compound; symmetry; system; functional; remark; ρ_ph(300 K) in the ab plane [μΩ cm]; c-axis resistivity due to electron-phonon scattering at 300 K [μΩ cm]; λ_e-ph; electronic mean free path at T = 300 K [nm]
ZrVB4; P6/mmm; 2 + 2 superlattice; r2SCAN; -; 10.74; 22.77; 0.286; 12.36
Ta2WMoP4; P3m1; -; r2SCAN; -; 41.47; 39.25; 0.581; 4.037
NiPdSi; P4/nmm; keeping the PdNiGe lattice; PBEsol; -; 12.61; 13.19; 0.137; 23.65
NY3; R-3c; -; PBEsol; -; 97.73; 45.19; 0.563; 2.447
CuRh2; I4/mmm; -; r2SCAN; -; 14.48; 14.15; 0.479; 4.424
TiZrCN; R3m; -; PBEsol; -; 14.67; 13.01; 0.474; 7.264
InMg3; P63/mmc; keeping the Ti3In lattice; PBEsol; -; 5.895; 6.021; 0.282; 17.12
Ni3P4Sr2; P-4m2; keeping the Ca2Ni3P4 lattice; r2SCAN; -; 22.89; 25.20; 0.340; 6.673
ordered W0.8Mo0.2C; P-6m2; -; r2SCAN; -; 11.40; 14.81; 0.163; 23.41
TiTaCu; P4/nmm; on the lattice of TiWCu; r2SCAN; -; 17.25; 53.78; 0.621; 3.612
Si2TaV2; P4/mbm; -; PBEsol; doubtful; 79.84; 110.6; 1.155; 1.377
AgMg2Sc; P4mm; keeping the Mg2ScCu lattice; PBEsol; -; 11.21; 12.55; 0.262; 10.25